Calculated properties

| crystal | space group | system | functional | remark | result |
|---|---|---|---|---|---|
| hydroxylated α-cristobalite SiO2(101) (single silanols, 4.9 OH/nm²) | - | band of the O-H stretch of hydrogen-bonded OH bonded to Si (2 modes per cell) at the reacting site before the step B-O-H* + HfCl4 → B-O-HfCl3* + HCl (earlier: BCl3 binds at O-H and loses Cl as HCl, then H2O replaces the grafted group's Cl with OH, releasing HCl (twice)), in-plane cell area of 1.6 nm² | rev-vdW-DF2 | such values missed their lab check in r2SCAN+rVV10 | harmonic vibrational frequency (intensity-weighted average) 3447 cm^-1 |
| Ga-site vacancy close to the HfO2/GaN(0001) interface | - | 1.6 Å into the GaN from interface 2 (N-face (000-1) GaN against HfO2), site bonded to 4 N | HISS | one site in one model; a metastable level in HSE06; the defect moves or rebonds away from this site; includes a wider rearrangement of the stack; not converged with the cell's size; the same calculation in HSE06 missed its lab check | +4/+3 trap level above the GaN valence band edge 1.60 eV |
| wurtzite gallium nitride | P63mc, #186 | F-S pair (FN–SN), total spin moment of 1 μB in the +2 charge state and 0 μB in the +1 charge state | HISS | one charge is never the lowest (negative U); the pair isn't bound at some charges; such barriers missed their lab check, and real ones can be far lower | Marcus barrier for electron capture in charge state +2 0.16 eV; classical hole capture barrier at charge +1 from the configuration coordinate diagram 0.21 eV; activation barrier for capture of a hole at charge +1, Marcus model 0.12 eV |
| amorphous ternary oxide containing gallium and zinc in a mole ratio of 1 to 5 | - | Zn atom (bonded to 4 O; 3.70 Å from the defect) at interstitial H (charge -1; as a hydroxyl; nearest metals Zn at 2.4 Å, Zn at 2.5 Å, Zn at 2.5 Å, Zn at 2.6 Å and Ga at 2.8 Å) | HSE06 on r2SCAN geometries | such values missed their lab check; a learned potential made the glass; metals trap two of the electrons, and in HSE06 such forms are almost never as stable as charge +1; includes a lasting rearrangement of the glass | ⁶⁷Zn C_Q 15.9 MHz |
| interstitial Bi in amorphous WSi2 | - | optimized from starting points in the largest free-volume pockets, avg. over sites | r²SCAN | not checked against measurements; a learned potential made the glass | solution energy referenced to bulk Bi 2.61 eV |
| the gas-phase dissociative ionization e⁻ + YCl2(NHtBu) → YCl(NHtBu)⁺ (rearranged) + Cl + 2 e⁻ | - | - | ωB97M-V//ωB97X-D3(BJ) | not checked against measurements | thermodynamic energy threshold E_thr at 0 K 10.94 eV |
| C54-type TiSi2(001), clean and reconstructed, after F adsorption at 23.0 nm⁻² | - | removal of one surface atom as TiF4(g), surface area of 1.57 nm² per cell | rev-vdW-DF2//r2SCAN+rVV10 | not checked against measurements; a rebuilt layer, which a real surface needn't reach; an upper bound; r2SCAN+rVV10's magnetism here may be an artefact | ΔE_removal at the most favorable site found, with any ligands drawn from the surface 2.46 eV |
| amorphous Ga-Zn oxide (Ga:Zn = 1:1) | - | Ga atom (bonded to 4 O at 1.84 to 1.86 Å), defect-free, quenched sample 6 | r²SCAN | such values missed their lab check; a learned potential made the glass | ⁷¹Ga quadrupolar coupling constant C_Q 13.1 MHz; quadrupolar asymmetry 0.45 |
| isolated slab with 6 metal-atom layers built from bulk P42/nmc Hf0.5Zr0.5O2 in the (001) orientation | - | pristine surface, alternating planes of hafnium and zirconium, indexed using lattice parameters 3.6, 3.6 and 5.2 Å | HSE06 on r2SCAN+rVV10 geometries | not checked against measurements; it may have no barrier to the lower form; only metastable | specific surface energy (mean of both faces) 1.30 J m-2; ΔE vs. bulk monoclinic (P21/c) 470.5 meV per cation; unsigned vacuum potential jump ΔV_vac between opposite faces 0.00 eV |
| ZnO | P63mc | wurtzite structure, in tension along [10-11], other stresses relaxed | RPBE | - | σ_true at 1% tensile strain 1.02 GPa; σ_true at 2.5% tensile strain 2.68 GPa; σ_true at 5% tensile strain 5.50 GPa; σ_true at 7.5% tensile strain 8.40 GPa; σ_true at 10% tensile strain 11.2 GPa; σ_true at 12.5% tensile strain 13.9 GPa |
| monoclinic HfO2 | P21/c | interstitial Fe, net spin 3 μB at charge +3 and 4 μB at charge +2 | HSE06 | a lower electronic state was found; the host also self-traps holes; such barriers missed their lab check, and real ones can be far lower | classical hole capture barrier at charge +2 from the configuration coordinate diagram 0.05 eV; activation barrier for capture of a hole at charge +2, Marcus model 0.03 eV |
| the reaction iPr-amd* → CH3CH(CH3)NCCH3* + CH3CH(CH3)N* on Al-terminated NiAl(100) | - | iPr-amd: N,N'-diisopropylacetamidinate | r2SCAN+rVV10//rev-vdW-DF2 | not checked against measurements | ΔEr (each adsorbed species calculated separately) -0.46 eV |
| amorphous ternary oxide containing indium and gallium in a mole ratio of 3 to 1 | - | O atom (bonded to 4 In; 3.24 Å from the defect) at interstitial H (charge -1; as H on metal; nearest metals In at 1.8 Å, In at 2.0 Å, Ga at 2.9 Å, In at 3.1 Å and In at 3.3 Å) | r²SCAN | not checked against measurements; a learned potential made the glass; usually not the lowest form at this charge; without the cell's charged background, about 0.2 eV higher per unit of positive charge; with the core hole its sign may differ | O 1s binding energy shift in the initial-state approximation, relative to the O mean in the pristine film 0.00 eV; O 1s binding energy shift without final-state effects, relative to the same atom in the absence of the defect 0.30 eV |
| Si(111) with every top Si atom bearing a single H | - | etch step (*Si)GeBr3 + Br(g) → *Si• + GeBr4(g) (Br• breaking the last Ge-Si back bond, from the Ge side), surface area of 1.15 nm² per cell | RPBE//r2SCAN+rVV10 | r2SCAN+rVV10 missed its lab check on barriers; a barrierless path may exist; semilocal DFT tends to lower or remove radicals' barriers | activation energy from the adsorbed state 0.58 eV; reverse barrier from the adsorbed products 1.23 eV; highest overall barrier between any state and a later state, with the desorption step counted 0.58 eV |
| isolated Rh adatom at the A-type step (square microfacet) of Au(111) | - | - | transition-state theory on PBEsol with r2SCAN+rVV10's prefactor | the same calculation in r2SCAN+rVV10 missed its lab check on barriers; the adatom is metastable, as it's lower once it enters or rearranges the surface | on-terrace surface-diffusion hopping rate per path at 25 °C 3.5e+09 s⁻¹; on-terrace surface-diffusion hopping rate per path at 100 °C 1.2e+10 s⁻¹; on-terrace surface-diffusion hopping rate per path at 250 °C 5.2e+10 s⁻¹ |
| zinc blende AlN co-doped with 2.08% Li and 4.17% Ti on the cation sites | - | unstressed, disorder represented by a single Al45Ti2LiN48 quasirandom cell | r2SCAN+rVV10 | the same calculation in HSE06 missed its lab check | theoretical band-gap energy (counting any defect levels) 1.85 eV |
| a Si dangling bond (backed by two Ge and one O) near the interface of HfO2/SiO2 on Si0.75Ge0.25(001) strained to Si | - | 0.4 Å into the Si0.75Ge0.25 from interface 4, the lower (001) face of Si0.75Ge0.25 against SiO2, total charge 0, reaction: Si• + HF → Si-F + H | r²SCAN | one path at one site in one model; the released atom ends up bonded, not free; an end point may not be fully relaxed; more than one step, with one saddle converged; not checked against measurements | reverse barrier 2.67 eV |
| OH* → H* + O* on Ir(100) | - | - | r2SCAN+rVV10//rev-vdW-DF2 | the same calculation in rev-vdW-DF2 missed its lab check | forward activation barrier from the adsorbed reactant 0.94 eV |
| gaseous AuMe(N2) | - | name: (dinitrogen)(methyl)gold | binary-encounter-Bethe (BEB) theory on G0W0 levels//ωB97X-D3(BJ) | not checked against measurements | electron-impact ionization rate constant (Maxwellian EEDF, Te = 2 eV) 4.3e-16 m³/s; electron-impact ionization rate constant (Maxwellian EEDF, Te = 3 eV) 3.2e-15 m³/s; electron-impact ionization rate constant (Maxwellian EEDF, Te = 5 eV) 1.9e-14 m³/s; electron-impact ionization rate constant (Maxwellian EEDF, Te = 10 eV) 9.5e-14 m³/s |
| bare TiN(100) slab | - | one impact of a neutral 25 eV H atom, normal incidence, on a line 1.08 Å from N at the top and 1.12 Å from Ti 0.2 Å below the top, slab at 0 K, depth measured down from the highest host atom, negative above it | r2SCAN molecular dynamics | the total energy wasn't well conserved; one trajectory, not a mean; leaves out the loss to the electrons, which may be larger | lattice kinetic energy of the slab at time 68.5 fs 7.87 eV |
| Ru | P63/mmc | ordered alloy with Se on 1 of 16 Ru sites, neutral Ru15Se cell of symmetry Pm, in tension along [0001], other stresses relaxed | RPBE | not checked against measurements; the cell distorts with no load, and only one orientation of that was followed; earlier instabilities weren't tested; the pure host has one before its peak | tensile σ_ideal (first true-stress peak) 25.9 GPa; ε_eng at peak tensile stress 10 %; relative change in theoretical tensile strength σth vs. the pure host -35.0 % |
| additional H atom in a-TaC | - | averaged over cells, excluding ZPE | RPBE on rescaled r2SCAN geometries | not checked against measurements; for H in metallic glasses such barriers are mostly above the measured ones; a learned potential made the glass | permeability activation energy EΦ per atom referenced to H2(g) 1.21 eV |
| AlN(10-10) surface with one NH2 on every surface Al atom and one H on every surface N atom | - | etch step *Al + *NH + HF(g) + NH3(g) → *Al-F + *NH-H + NH3(g) (HF splitting its H-F bond over Al and NH, with NH3 as the proton's relay), simulation cell of 0.93 nm² | r2SCAN+rVV10 | not checked against measurements; a barrierless path may exist; a higher saddle may lie on the way; other bonds change too; the saddle covers only a later part of the step | ΔE‡ from an intermediate 0.48 eV; saddle-point energy relative to the separated-reactant asymptote -1.06 eV; maximum energy increase from any state to any later state along the reaction path, counting desorption 0.85 eV |
| a-Si3N4 with 4.3 NH2/nm² and 4.3 NH/nm² | - | etch step (*N)3Si(OH) + H2O(g) + H2O(g) → (*N)2Si(OH)2 + *NH + H2O(g) (H2O breaking the Si-N back bond, with a second H2O as the proton's relay), central Si with r(Si–O) = 1.65 Å and r(Si–N) = 1.73, 1.78, 1.79 Å before reaction, scissile bond 1.78 Å, A_cell = 1.16 nm² | transition-state theory on rev-vdW-DF2//r2SCAN+rVV10 | r2SCAN+rVV10 missed its lab check on barriers; a higher saddle may lie on the way; its edge-sharing tetrahedra may be unusually reactive; one patch of a glass that a learned potential made; one site of one small amorphous model; the surface is metastable, as it has a lower form | log₁₀[k(25 °C)/s⁻¹] for reaction from the adsorbed complex -13.0; log₁₀[k(250 °C)/s⁻¹] for reaction from the adsorbed complex -2.6; log₁₀[k(600 °C)/s⁻¹] for reaction from the adsorbed complex 3.0 |
| the reaction SiH3* → SiH2* + H* on Si-terminated HfSi(210) (axes b < c < a) | - | - | rev-vdW-DF2 | not checked against measurements | ΔEr (each adsorbed species calculated separately) 0.03 eV |
| interstitially incorporated C close to where the Al2O3 film meets the 4H-SiC(0001) substrate | - | 0.5 Å deep in amorphous Al2O3, counted from interface 2 (C face (000-1) of 4H-SiC), coordinated by 1 C and 3 Si at charge +2, by 2 Al, 1 C and 1 Si at charge -4 | r²SCAN | one site in one model; a metastable level in HSE06; includes a wider rearrangement of the stack; its depth differs with its charge; the same calculation in HSE06 missed its lab check | defect level (+2/+1) above EV of 4H-SiC 0.69 eV; defect level (+1/0) above EV of 4H-SiC 0.25 eV |
| tetragonal SrTiO3 | I4/mcm | vanadium (V, which isn't a vacancy) on Ti's site, charge -1, spin 1, about C1 symmetry, nucleus: O with 1 Ti at 1.93 Å, 1 V at 1.96 Å and 4 Sr at 2.68 to 2.81 Å, 1.96 Å from the atom with the most spin | r2SCAN on HSE06 geometries | some of the distortion may be the host's own; in a test radical the isotropic part was over 25% off the all-electron value | ¹⁷O hyperfine coupling (Axx + Ayy + Azz)/3 2.23 MHz; anisotropic ¹⁷O hyperfine coupling constant b (A∥ = a + 2b) -1.60 MHz |
| gas-phase dissociative ionization e⁻ + Co(EtCp)F → CoF⁺ + EtCp + 2 e⁻ | - | - | ωB97M-V//ωB97X-D3(BJ) | not checked against measurements | thermodynamic energy threshold E_thr at 0 K 12.19 eV |
| monoclinic gallium oxide | - | C-Cl pair (CO–ClO), charge 0, spin 1/2, on the O site with 3 Ga at a mean 1.91 Å and the O site with 4 Ga at a mean 2.01 Å, about Cs symmetry, nucleus: O with 3 Ga at 1.83 to 1.96 Å, 2.98 Å from the atom with the most spin, mean of 2 alike | HSE06 | this charge is never the stable one | local p-channel spin population (PAW-sphere projection) 0.030 electrons |
| reaction MoBr4* + SiI3* → MoBr3* + SiBrI3* on Si-terminated hexagonal MoSi2(10-11) | - | - | harmonic transition-state theory on optB88-vdW//rev-vdW-DF2 | the same calculation in rev-vdW-DF2 missed its lab check on barriers; the surface itself rearranges; an adsorbate has partly split; close to its periodic image, so may depend on the cell's size; the path's real top is probably higher; only an estimate, as no saddle converged; further bonds break past the saddle | log10 of the forward rate constant in site⁻¹ s⁻¹ at 200 °C and unit coverages 2.8; log10 of the forward rate constant in site⁻¹ s⁻¹ at 300 °C and unit coverages 4.5; log10 of the forward rate constant in site⁻¹ s⁻¹ at 400 °C and unit coverages 5.7 |
| α-alumina | R-3c, #167 | C-vacancy pair (CO–VO), total magnetization (μB): 1 for q = -1, 0 for q = -2, metastable minimum for q = -1 | HISS | such values missed their lab check | vertical optical emission energy, conduction band to defect, charge -1 before capture 2.38 eV; vertical photoionisation energy for electron release from charge state -2 5.29 eV; vertical luminescence energy for valence-band hole capture, initial defect charge -2 4.16 eV; vertical photoionization energy for hole emission from charge state -1 7.06 eV |
| amorphous mixed oxide of indium, gallium and zinc in the atomic proportions 1:3:6 | - | O atom (bonded to 1 In, 1 Ga and 2 Zn; 3.53 Å from the defect) at an O vacancy (charge 0; the missing O was bonded to 1 Ga and 3 Zn; nearest metals Zn at 1.7 Å, Zn at 1.7 Å, Zn at 1.9 Å, Ga at 2.1 Å and Ga at 3.3 Å) | r²SCAN | such values missed their lab check; a learned potential made the glass | electric quadrupole coupling constant C_Q of the O-17 nucleus 3.46 MHz; quadrupolar asymmetry 0.83 |